DFT (r2SCAN) predicts that Au$_{8}$In$_{2}$Ga [Immm] has a nearest-neighbour Au–Ga distance of 2.54 Å, a nearest-neighbour Au–In distance of 2.82 Å and a distance between nearest gold atoms of 2.86 Å.

r2SCAN+U gives Fe$_{2}$Mo$_{2}$O$_{7}$(SeO$_{3}$)$_{2}$·H$_{2}$O [C2/c] a nearest-neighbour H–O distance of 0.98 Å, a nearest-neighbour Mo–O distance of 1.69 Å, a nearest-neighbour Se–O distance of 1.69 Å and a nearest-neighbour Fe–O distance of 1.93 Å.

DFT (r2SCAN) gives Ni$_{6}$GeTe$_{2}$ [I4mm] a nearest-neighbour Ni–Ge distance of 2.46 Å, a distance between nearest nickel atoms of 2.47 Å and a nearest-neighbour Ni–Te distance of 2.48 Å.

DFT (r2SCAN) gives CuPO$_{3}$ [R$\bar{3}$] a nearest-neighbour P–O distance of 1.49 Å and a nearest-neighbour Cu–O distance of 1.85 Å.

DFT (r2SCAN) gives Co$_{2}$Ta$_{11}$Se$_{8}$ [Pnnm] a nearest-neighbour Co–Ta distance of 2.49 Å and a nearest-neighbour Ta–Se distance of 2.54 Å.

DFT (r2SCAN) gives Nowotny chimney-ladder Tc$_{4}$Si$_{7}$ a nearest-neighbour Tc–Si distance of 2.40 Å.

r2SCAN+rVV10 gives C$_{24}$H$_{23}$NO$_{5}$S [P1] a nearest-neighbour H–O distance of 0.99 Å, a nearest-neighbour H–N distance of 1.02 Å, a nearest-neighbour C–H distance of 1.08 Å, a nearest-neighbour C–O distance of 1.21 Å, a distance between nearest carbon atoms of 1.37 Å and a nearest-neighbour C–S distance of 1.70 Å.

DFT (r2SCAN) gives (H$_{3}$O)K(HSO$_{4}$)$_{2}$ [P2$_{1}$/c] a nearest-neighbour H–O distance of 1.00 Å, a nearest-neighbour S–O distance of 1.44 Å and a nearest-neighbour K–O distance of 2.70 Å.